Formula	Symmetry	Case	Method	Remark	Energy of substitution [eV]
Cr2WMoC4	Pmm2	Mn substituting for Cr (site 2 of 2), 1 in 8	r²SCAN	-	0.38
ZrTi3Pt4Si4	Pm	Mg substituting for Ti (site 1 of 3), 1 in 6	GGA-PBEsol	-	1.43
orthorhombic YK3B2O6	Pnnm	S_O (site 2 of 2), 1 out of 24	r²SCAN	-	3.26
tetragonal MgGeAs2	I-42d	Ta_Ge, 1 out of 8	optB88-vdW	doubtful: it includes the strain energy of another functional's geometry	0.79
monoclinic Ge2Sb2SeTe4	Cm	Cd_Sb (next to 2 Se and 4 Te), 1 out of 8	HSE	doubtful: it includes the strain energy of another functional's geometry	-0.56
D024 Pt3Ti	-	Mo_Ti (site 1 of 2), 1 out of 8	HSE	-	3.24
hexagonal Sn3Sc5	P6_3/mcm	Ge_Sn, 1 out of 12	HSE	doubtful: it includes the strain energy of another functional's geometry	-0.27
tetragonal MoNb2Si2	P4/mbm	Cr_Mo, 1 out of 6	GGA-PBEsol	-	0.50
cubic Laves phase Co2Ti	-	Cd_Ti, 1 out of 8	HSE	-	1.51
cubic AlZnRhIr	F-43m	Ni_Rh, 1 out of 8	r²SCAN+rVV10	doubtful	0.63
cubic Pt4SrGe12	Im-3	Si_Ge, 1 out of 24	GGA-PBEsol	-	-0.07
trigonal Al2Ga6Se5S3	P3m1	P_S (site 2 of 3), 1 out of 9	rVV10	doubtful	1.77
trigonal Zr2N2S	P-3m1	O_N, 1 out of 12	HSE	doubtful: it includes the strain energy of another functional's geometry	-2.20
Gd2Ti2O7	Fd-3m	La substituting for Gd, 1 in 8	r²SCAN	-	0.08
cubic VNbF6	Fm-3m	Zr_Nb, 1 out of 4	r²SCAN	not the ground state	-4.20
triclinic ordered Si0.5Ge0.1875Sn0.3125	P1	B_Si (site 5 of 8), 1 out of 16	LDA	doubtful: it includes the strain energy of another functional's geometry	0.71
monoclinic In2Ag2Se3Te	C2	As_Te, 1 out of 4	HSE	doubtful: it includes the strain energy of another functional's geometry	1.59
orthorhombic AgRbO2	Pmmm	F_O, 1 out of 16	r²SCAN+D4	-	-1.64
orthorhombic ordered InP0.875As0.125	Pmmm	Sn_In (site 1 of 4), 1 out of 16	r²SCAN	-	0.14
HfSnS3Te	P3m1	Cl substituting for S (site 1 of 3), 1 in 12	optB88-vdW	doubtful: it includes the strain energy of another functional's geometry	0.18
tetragonal ScLiK2Cl6	I4/m	Tl_K, 1 out of 10	GGA-PBEsol	-	2.10
tetragonal ordered Hf0.5Zr0.5Zn	P4/mmm	Na_Zr, 1 out of 8	HSE	doubtful: it includes the strain energy of another functional's geometry	1.69
monoclinic Nb3Ti5CN7	Cm	W_Nb (site 2 of 2), 1 out of 6	TM	doubtful: it includes the strain energy of another functional's geometry	2.01
tetragonal In2AgNaTe4	I-4	Zn_Ag, 1 out of 4	HSE	doubtful: it includes the strain energy of another functional's geometry	0.53